Compound; System; Method; Remark; Stiffened longitudinal acoustic velocity along c [km/s]
layer-ordered wurtzite ZnO with Mg on 50% of cation sites, filling one basal plane after the next adjacent one; stress-free, Zn24Mg24O48 cell; HSE06; not checked against measurements; 7.11
Mg-Ti co-doped wurtzite AlN with 12.5% Mg and 12.5% Ti on the cation sites; stress-free, one quasi-random Al36Mg6Ti6N48 cell; r2SCAN; -; 9.71
wurtzite-type Al0.67Sc0.33N with yttrium substituted on 16.7% of the cation sites; (0001) film at -1% biaxial strain, one quasi-random Al24Sc16Y8N48 cell; PBEsol; not checked against measurements; 7.55
wurtzite-type Al0.83Sc0.17N with gadolinium substituted on 4.17% of the cation sites; stress-free, one quasi-random Al38Sc8Gd2N48 cell; HSE06; -; 9.24
wurtzite AlN with Mg on 8.33% of the cation sites and O on 8.33% of the anion sites; stress-free, one quasi-random Al44Mg4N44O4 cell; LDA; -; 10.60
wurtzite ZnO with Na on 4.17% of the cation sites and compensating vacancies on 2.08% of the O sites; stress-free, one quasi-random Zn46Na2O47 cell; PBEsol; not checked against measurements; 6.10
wurtzite BeO with Zn on 4.17% of the cation sites; stress-free, one quasi-random Be46Zn2O48 cell; PBEsol; not checked against measurements; 11.87
vacancy-compensated Li-doped wurtzite Zn0.67Mg0.33O (Li on 4.17% of cation sites, vacancies on 2.08% of O sites); stress-free, one quasi-random Zn30Mg16Li2O47 cell; HSE06; not checked against measurements; 6.70